Computed values

InSiS3 in C2/m, monoclinic, nanosheet, 1 ML by r2SCAN+rVV10 (remark: doubtful: it includes the strain energy of another functional's geometry) => E_form -0.69 eV atom⁻¹
CrZrCN in R3m, Hf substituting for Zr, 25% Hf by DFT (LDA) (remark: not the ground state) => DOS near EF (about ±0.4 eV) 0.614 states/eV per atom, electron spin polarization in an energy window around EF 47.78 %, total spin magnetic moment of the cell 8.761 μB, largest atomic spin magnetic moment 2.222 μB
SrSiAs2O8 in C2/m, monoclinic by HSEsol => computed Eg 5.45 eV
GaAl3N3P in Cm by DFT-HSE06 => computed largest energy gap near the Fermi level 1.112 eV, computed HOMO-LUMO energy gap ΔEHL 1.112 eV
Ti5Co4Cu in P4/mmm, (101) surface, 11.5 Å film by DFT-PBEsol => work function φ 4.21 eV
Cu2SnTe2S in Cc, monoclinic by DFT (LDA) (remark: doubtful: it includes the strain energy of another functional's geometry) => E_form -0.10 eV atom⁻¹
Cd3S2Se(010) surface in Fdd2, orthorhombic, 6.3 Å slab by DFT-PBEsol => specific surface energy 0.41 J/m²
Ge5Si4C(11-20) surface in R3m, rhombohedral, 3.8 Å slab by DFT (LDA) => computed direct gap Eg,dir 0.268 eV
Ba3CaRu2O9 in P-3m1, Hf substituting for Ba (site 1 of 2), 1 in 6 by rMS-RPBEl (remark: doubtful: the average over energy may be far from the value at the Fermi level itself, and can even change the other way) => DOS near EF (about ±0.4 eV) 0.629 states/eV per atom
AsSeCl, nanosheet by DFT (LDA) => E_vac − E_CBM 4.88 eV
BiTeS2O(100) surface in P4/nmm, tetragonal, 11.8 Å slab by DFT (LDA) (remark: doubtful: it includes the strain energy of another functional's geometry) => specific surface energy 0.76 J/m²
CoNi(11-20) surface in P-6m2, hexagonal, 7.4 Å slab by DFT (LDA) => net magnetic moment μ 1.21 Bohr magnetons per atom
CdSe, (10-10) surface slab, thickness: approx. 11 Å by HSE06@PBE => ionization potential (IP) 6.22 eV
Cs2MnF2Cl4 in I4/mmm, tetragonal by DFT-r2SCAN (remark: doubtful) => hole effective mass (harmonic mean over directions) 1.564 m_0
Sc2Al3N5 in Imm2, orthorhombic, neutral Sc vacancy defect (v_Sc), 50-site supercell, all Δμ = 0 relative to the elemental phases by DFT-HSE06 (remark: doubtful: it includes the strain energy of another functional's geometry) => energy of formation 9.32 eV
UV2O6 in P-31m, trigonal by OFR2 (remark: doubtful) => DOS near EF (about ±0.2 eV) 0.606 states/eV per atom, electron spin polarization in an energy window around EF 99.99 %